DFT results

CuIr3Ca2Si4 in P-4m2 by DFT (r2SCAN) → R(450 nm) 42 %, R(550 nm) 63 %, R(633 nm) 73 %, R(650 nm) 73 %
TbPt2Ge2 in P4/nmm by DFT (r2SCAN) → color coordinate L* 74, a* 9, b* coordinate in CIELAB colour space 9, C* (CIELAB color) 13
AgCoF3 in C2/m by r²SCAN+U → elastic modulus c11 95.6 GPa, elastic modulus c12 63.2 GPa, elastic modulus c13 51.4 GPa, elastic modulus c22 163 GPa, elastic modulus c23 72.9 GPa, elastic modulus c33 98.7 GPa
SnCl4·8H2O in C2/c by r²SCAN+rVV10 → CBM effective mass 1.20 m_0